Simulation summary

VCrB4 (space group Pmmm) by LDA (VWN) (remark: doubtful: it includes the strain energy of another functional's geometry) -> enthalpy of mixing ΔH_mix from the P6/mmm end members VB2 and CrB2 -6.006 meV/atom